First-principles data

aluminum arsenide (AlAs) (+6.75% [110]/[001] shear strain) was studied in PBEsol, where its energy relative to the unstrained cell equals 16.75 meV/atom and its shear stress equals 3.465 GPa.
Within PET-OMAD-S (machine-learned potential), Ge5Si3 (P3m1) (+1% uniaxial strain along [11-20]) is found to have an energy relative to the unstrained cell of 0.731 meV/atom and a uniaxial stress, positive in tension of 1.109 GPa.
Within PBEsol+D3, zinc metastannate (ZnSnO3) (R32) (-1% (0001) biaxial strain) is found to have an energy relative to the unstrained cell of 2.314 meV/atom and a mean in-plane stress, positive in tension of -3.288 GPa.
ordered AlP0.5As0.5 (P3m1) (under uniaxial strain of -2.4% in the [0001] direction, other dimensions fixed) was studied in SevenNet-l3i5 (machine-learned potential), where its energy relative to the unstrained cell equals 5.661 meV/atom and its uniaxial stress, positive in tension equals -3.477 GPa.
A two-dimensional structure of As1 Br1 Zr1 (+1% in-plane biaxial strain) was studied in PBE, where its energy relative to the unstrained cell equals 1.424 meV/atom and its mean in-plane stress, positive in tension equals 0.594 N/m.
Within MACE-MPA-0 (machine-learned potential), Pb2 S2 Se1 Sn1 (Imm2) (+1.5% (001) biaxial strain) is found to have an energy relative to the unstrained cell of 3.017 meV/atom and a mean in-plane stress, positive in tension of 1.151 GPa.
Within PBEsol, ordered PbTe0.75Se0.25 (Pm-3m) (under uniaxial strain of -1% in the [110] direction) is found to have an energy relative to the unstrained cell of 0.444 meV/atom and a uniaxial stress, positive in tension of -0.439 GPa.
SnPbSeTe (P4/mmm) (+1.5% uniaxial strain along [001]) was studied in r2SCAN, where its energy relative to the unstrained cell equals 2.510 meV/atom and its uniaxial stress, positive in tension equals 1.695 GPa.
silver cobalt oxide (AgCoO2) (R-3m) (+1.5% [0001]/[11-20] shear strain) was studied in PBEsol, where its energy relative to the unstrained cell equals 0.169 meV/atom and its shear stress equals 0.346 GPa.
Au1 In3 Sn1 (Cm) (+2.4% (001) biaxial strain) was studied in PET-MAD-S 1.6 (machine-learned potential), where its energy relative to the unstrained cell equals 4.749 meV/atom and its mean in-plane stress, positive in tension equals 1.272 GPa.
Ba1 C2 Cl2 N2 Pb1 S2 (Pm) (under uniaxial strain of -0.8% in the [010] direction) was studied in WC, where its energy relative to the unstrained cell equals 0.124 meV/atom and its uniaxial stress, positive in tension equals -0.228 GPa.
Al5 In1 N6 (P31m) (-3% (0001) biaxial strain) was studied in PBEsol+D3(BJ), where its energy relative to the unstrained cell equals 28.04 meV/atom and its mean in-plane stress, positive in tension equals -14.11 GPa.
Within PET-MAD-S 1.6 (machine-learned potential), ordered Zr0.5Ti0.5O2 (Pmn2_1) (-2% (001) biaxial strain) is found to have an energy relative to the unstrained cell of 0.945 meV/atom and a mean in-plane stress, positive in tension of -0.181 GPa.
Within CHGNet 0.3.0 (machine-learned potential), Al1 Re2 V1 (F-43m) (under uniaxial strain of +3% in the [001] direction, other dimensions fixed) is found to have an energy relative to the unstrained cell of 7.616 meV/atom and a uniaxial stress, positive in tension of 5.321 GPa.
Within Stillinger-Weber (force field), ordered ZnSe0.6Te0.4 (Imm2) (under uniaxial strain of +2% in the [001] direction, other dimensions fixed) is found to have an energy relative to the unstrained cell of 3.147 meV/atom and a uniaxial stress, positive in tension of 1.989 GPa.
Ga1 In1 O3 (R32) (+3% (10-10) biaxial strain) was studied in PET-OMAD-S (machine-learned potential), where its energy relative to the unstrained cell equals 16.62 meV/atom and its mean in-plane stress, positive in tension equals 7.672 GPa.
K3 Nb2 O9 Ta1 (Cm) (+1% (100) biaxial strain) was studied in PBEsol, where its energy relative to the unstrained cell equals 1.877 meV/atom and its mean in-plane stress, positive in tension equals 2.551 GPa.
Na2IrO3 (C2/m) (-4.5% biaxial strain in the (001) plane, other dimensions held) was studied in PBE (remark: doubtful), where its energy relative to the unstrained cell equals 38.44 meV/atom.
Within PET-OMAD-S (machine-learned potential), ordered W0.5Mo0.5O3 (Cmm2) (under uniaxial strain of -3% in the [001] direction) is found to have an energy relative to the unstrained cell of 3.775 meV/atom and a uniaxial stress, positive in tension of -2.502 GPa.
Within PBE+SOC, LiBr (P63/mmc) (-3% biaxial strain in the (10-10) plane) is found to have an energy relative to the unstrained cell of 6.928 meV/atom and a mean in-plane stress, positive in tension of -1.867 GPa.
Within SevenNet-0 (machine-learned potential), InGa3Al2N6 (Cm) (+0.75% biaxial strain in the (001) plane) is found to have an energy relative to the unstrained cell of 1.527 meV/atom and a mean in-plane stress, positive in tension of 2.692 GPa.
hcp Mg (P63/mmc) (+3% biaxial strain in the (10-10) plane) was studied in PBE (remark: doubtful), where its energy relative to the unstrained cell equals 8.746 meV/atom.
Within PBEsol, corundum-type gallium(III) oxide (-2% (0001) biaxial strain) is found to have an energy relative to the unstrained cell of 11.96 meV/atom and a mean in-plane stress, positive in tension of -9.710 GPa.
In1 N4 Y3 (R-3m) (under uniaxial strain of -0.8% in the [0001] direction) was studied in PBEsol, where its energy relative to the unstrained cell equals 0.843 meV/atom and its uniaxial stress, positive in tension equals -2.253 GPa.